Simulation summary

| formula | symmetry | case | method | theoretical bandgap [eV] | experiment |
|---|---|---|---|---|---|
| trigonal TiSn2NbTe8 | P3m1, No. 156 | - | BEEF-vdW | 0.00 | - |
| monoclinic Pb4Mg2Se3Te3 | Cm, No. 8 | at 1.5 GPa | DFT (PBEsol) | 0.40 | - |
| Gd2S3-type yttrium sesquioxide | - | - | HSE12 | 4.80 | Y2O3 (Ia-3): band gap = 5.6 eV (approximate) |
| monoclinic HfGa2F8 | C2/m, No. 12 | - | rSCAN | 4.60 | - |
| monoclinic C2H8MnN2O4Te2 | P2_1/c, No. 14 | at 8 GPa | HSE06 hybrid DFT | 2.48 | - |
| rhombohedral InAl4N2P3 | R3m, No. 160 | - | B1WC | 0.67 | - |
| tetragonal magnesium orthogermanate (Mg2GeO4) | I-42d, No. 122 | (001) biaxial strain, ε = +1.5% | HSE06 hybrid DFT | 5.11 | Mg2GeO4 (spinel, Fd-3m): optical gap = 5.1 eV (film, spectroscopic ellipsometry) |
| tetragonal Mg4HfAg5 | P4/mmm, No. 123 | - | TM | 0.00 | - |
| rhombohedral Ga2NAs | R3m, No. 160 | (0001) plane strained biaxially by +1.6%, remaining dimensions unchanged | DFT-LDA | 0.00 | - |
| wurtzite magnesium monosulfide | - | - | HSE06 hybrid DFT | 4.53 | - |
| tetragonal Hf4Pt4TlInSb2 | I-4, No. 82 | - | MN12-SX | 1.25 | - |
| tetragonal MgCdZn2S4 | I-42m, No. 121 | (001) biaxial strain, ε = +2.25% | DFT (PBEsol) | 1.90 | - |